- BaZnGa2Ge [C2]: optB88-vdW average DOS within approximately ±0.4 eV of the Fermi level 0.309 states/eV per atom
- Mg4In3Cd [P4/mmm]: PET-OMat-S (machine-learned potential) (remark: doubtful: it relaxed to a cell whose proportions differ from the given one's by over 8%) shear modulus (VRH average) 10.91 GPa, modulus of elasticity (Hill average) 30.03 GPa, elastic constant C11 50.06 GPa, elastic constant C12 32.92 GPa, elastic constant C13 35.57 GPa, elastic constant C33 56.86 GPa